Simulation summary

We ran optB86b-vdW on monoclinic BiSbTe3 in P2/m, No. 10 and found that its net magnetization is 0.0 μB per atom.